We ran r2SCAN on Ba2SrWO6 in Pn-3 and found that its heat of formation is -2.98 eV per atom. We ran r2SCAN on NbMn<sub>4</sub>P<sub>2</sub> in P4<sub>2</sub>/mnm and found that its plasma energy ħω_p is 2.31 eV, its RMS Fermi velocity is 2.15 ×10⁵ m/s, its ρ·λ is 21.7 ×10⁻¹⁶ Ω m², its ω<sub>p</sub>,min is 1.97 eV, its largest principal plasma frequency is 2.46 eV and its figure of merit ρλ along the optimal transport axis is 19.6 ×10⁻¹⁶ Ω m². We ran r2SCAN on Y2RhIr3P4 in P-4m2 and found that its elastic stiffness C11 is 249 GPa, its elastic stiffness C12 is 158 GPa, its elastic stiffness C13 is 161 GPa, its elastic stiffness C33 is 298 GPa, its elastic stiffness C44 is 75.2 GPa and its elastic stiffness C66 is 83.9 GPa. We ran r2SCAN on La<sub>2</sub>PdCu<sub>6</sub>Al<sub>3</sub> in P2/m and found that its g(E<sub>F</sub>) is 0.47 per eV per atom. When Ba<sub>2</sub>Zn<sub>2</sub>Al in C2/m is calculated with r2SCAN, the unscreened Drude ħω_p is 2.56 eV, the minimum unscreened plasma energy over polarizations is 1.60 eV, the lowest plasmon frequency is 9.40 eV, the plasmonic quality factor −ε<sub>1</sub>/ε<sub>2</sub> at 633 nm is 0.23, the absorptance averaged over the solar spectrum in the opaque limit is 45 % and the visible transmittance T<sub>vis</sub> at a film thickness of 10 nm is 36 %. When RbPuGe<sub>2</sub>Cl<sub>8</sub> in P-1 is calculated with r2SCAN+U, the nearest-neighbour Ge–Cl distance is 2.27 Å, the nearest-neighbour Pu–Cl distance is 2.68 Å and the nearest-neighbour Rb–Cl distance is 3.22 Å. When PtTi3Se6 in R-3 is calculated with r2SCAN, the unscreened Drude ħω_p is 2.08 eV, the minimum unscreened plasma energy over polarizations is 1.99 eV, the lowest plasmon frequency is 20.14 eV, the absorptance averaged over the solar spectrum in the opaque limit is 54 %, the visible transmittance T<sub>vis</sub> at a film thickness of 10 nm is 40 % and the width of the energy range where the principal components of Re ε differ in sign is 0.00 eV. We ran r2SCAN+rVV10 on C<sub>11</sub>H<sub>12</sub>O<sub>2</sub>S<sub>2</sub> in P2<sub>1</sub> and found that its nearest-neighbour C–H distance is 1.08 Å, its shortest C–C bond length is 1.34 Å and its nearest-neighbour O–S distance is 1.50 Å. When NiCu<sub>4</sub>Zn<sub>15</sub> in P4/mmm is calculated with r2SCAN, the width of the energy range where the principal components of Re ε differ in sign is 0.00 eV and the avg. Im ε<sub>inter</sub> for λ from 800 to 2500 nm is 19. When C<sub>8</sub>H<sub>9</sub>NO<sub>2</sub> in P2<sub>1</sub>/c is calculated with r2SCAN+rVV10, the nearest-neighbour H–O distance is 0.98 Å, the nearest-neighbour C–H distance is 1.08 Å, the nearest-neighbour C–N distance is 1.29 Å, the nearest-neighbour C–O distance is 1.36 Å and the shortest C–C bond length is 1.38 Å. When Ta<sub>2</sub>Cr<sub>4</sub>Ge<sub>3</sub>C<sub>3</sub> in C2/c is calculated with r2SCAN, the Ta 5d contribution to N(E<sub>F</sub>) in states per eV per Ta atom is 0.61, the Cr 3d contribution to N(E<sub>F</sub>) in states per eV per Cr atom is 1.12, the Ge 4s contribution to N(E<sub>F</sub>) in states per eV per Ge atom is 0.017, the Ge 4p contribution to N(E<sub>F</sub>) in states per eV per Ge atom is 0.16 and the C 2p contribution to N(E<sub>F</sub>) in states per eV per C atom is 0.087. When Ba<sub>4</sub>PtAg<sub>2</sub> in C2/m is calculated with r2SCAN, the real part of the dielectric function at 633 nm is -4.0 and the optical dielectric constant (imaginary part, 633 nm) is 11.